{"compound": "As1 Ni1 Ti2", "space_group": "P2_1/m", "method": "GGA-PBEsol", "electronic DOS in a window of about ±0.2 eV centered on the Fermi energy [states/eV per atom]": 0.836}
{"compound": "Nb", "space_group": "Pm-3n", "method": "HSE12s", "electronic DOS in a window of about ±0.2 eV centered on the Fermi energy [states/eV per atom]": 0.892}
{"compound": "LaTaN2O", "space_group": "Fmmm", "system": "-1.5% uniaxial strain along [100]", "method": "SevenNet-l3i5 (machine-learned potential)", "ΔE vs. the undeformed cell [meV per atom]": 2.705, "uniaxial stress (+ tensile, − compressive) [GPa]": -4.298}
{"compound": "Au1 S2 V1", "space_group": "R-3m", "method": "v2-sregTM", "electronic DOS in a window of about ±0.2 eV centered on the Fermi energy [states/eV per atom]": 0.514, "mean Fermi speed [10⁵ m/s]": 3.303}